Calculated properties

| formula | case | functional | remark | result |
|---|---|---|---|---|
| Si(100)-(2×1), with one OH and one H on each dimer, and every OH on the same side of the row | surface Si atom (bonded to O and 2 Si, and to C of the adsorbate; 1.4 Å below the adsorbate-free surface's top heavy atom) beside reacted C2H2 (inserted into a surface Si-Si bond), coverage 0.85 per nm² | r2SCAN on r2SCAN+rVV10 geometries | the surface is metastable, as it has a lower form; other products may be lower | Bader charge on Si in the ground state 1.55 e; Bader atomic charge q(Si) in the core-hole final state, hole charge counted 0.52 e |
| clean β-Si₃N₄(0001) surface | surface Si atom (bonded to 3 N, and to Cl of the adsorbate; 0.3 Å below the adsorbate-free surface's top heavy atom; Si-N 1.70 to 1.76 Å, Si-adsorbate Cl 2.08 Å; one of 2 alike) beside intact adsorbed Si2Cl6, adsorbate coverage of 0.67 per nm² | r2SCAN on r2SCAN+rVV10 geometries | the surface is metastable, as it has a lower form; partly dissociated, with a bond stretched by over 18%; at best metastable, as a reacted form is lower | Bader charge on Si in the ground state 3.04 e; Bader atomic charge q(Si) in the core-hole final state, hole charge counted 2.85 e; range of initial-state Si 2p3/2 core-level shifts among like atoms (max − min) 0.05 eV |